We ran r2SCAN+rVV10 on a free-standing (101) film of 12 cation layers cut from polar orthorhombic (Pca21) Hf0.5Zr0.5O2 (polar axis c, Hf and Zr in alternate planes, with 1 × (OH⁻ added on the positive face and H⁺ added on the negative face) per 37 Å² cell) (remark: not checked against measurements; the bare film is only metastable; sensitive to the arrangement of H) and found that its ionisation energy change ΔIE from the bare film (bulk band-edge reference, two-face average) is -0.54 eV.

We ran one-shot HSE06 on r2SCAN+rVV10 orbitals and geometries on a freestanding HfO2 membrane with (111) faces and 6 cation layers, derived from the polar oIII polymorph (Pca2_1) (polar axis c, with 1 × (OH⁻ added on the positive face and H⁺ added on the negative face) per 45 Å² cell) (remark: not checked against measurements; sensitive to the arrangement of H) and found that its ionisation energy change ΔIE from the bare film (bulk band-edge reference, two-face average) is -0.63 eV.

We ran r2SCAN+rVV10 on a freestanding ZrO2 membrane with (101) faces and 8 cation layers, derived from the polar oIII polymorph (Pca2_1) (polar axis c, with 2 H2O taken up on each face and 1 × (H⁺ taken off on the positive face and H⁺ added on the negative face) per 37 Å² cell) (remark: not checked against measurements; the bare film is only metastable; sensitive to the arrangement of H) and found that its ionisation energy change ΔIE from the bare film (bulk band-edge reference, two-face average) is -0.61 eV.